{"compound": "ZrPt7Si2", "space_group": "I4/mmm", "system": "(100) surface, 4.0 Å film", "method": "r2SCAN", "electron work function [eV]": 4.99}
{"compound": "MgLa2(0 0 1) slab", "space_group": "Cmcm", "system": "d_slab = 14.3 Å", "method": "HSE12s", "remark": "doubtful: the cells may differ in a second way, such as a distortion that only some of them made, so their differences needn't come from the stated change", "DOS near EF (about ±0.2 eV) [states/eV per atom]": 0.991}
{"compound": "mitrofanovite Pt3Te4", "system": "Rh substituting for Pt (RhPt) (next to 3 Pt and 3 Te), 8.33% Rh substitution", "method": "WC", "DOS near EF (about ±0.4 eV) [states/eV per atom]": 0.368}
{"compound": "UNCl", "space_group": "P4/nmm", "system": "S substituting for N (SN), on 1 of 8 sublattice sites", "method": "OFR2", "remark": "doubtful", "DOS near EF (about ±0.4 eV) [states/eV per atom]": 0.925, "spin polarization ratio near the Fermi energy [%]": 97.76}
{"compound": "Au4In", "space_group": "C2/m", "system": "neutral vacant In site (VIn), supercell of 30 atoms, under indium-rich conditions", "method": "SevenNet-l3i5 (machine-learned potential)", "ΔEf [eV]": 0.92}
{"compound": "Cu3SbSe4", "space_group": "Pmn21", "system": "neutral vacant Cu site (VCu) (site 2 of 2), periodic cell with 32 atoms", "method": "HSE06", "DOS near EF (about ±0.4 eV) [states/eV per atom]": 0.227}
{"compound": "PdCoNiAuIn6", "space_group": "Pm", "method": "LDA", "remark": "doubtful: it includes the strain energy of another functional's geometry", "ΔHf [eV per atom]": -0.22}
{"compound": "Au6InSn3", "space_group": "Cmc21", "method": "r2SCAN", "DOS near EF (about ±0.4 eV) [states/eV per atom]": 0.353}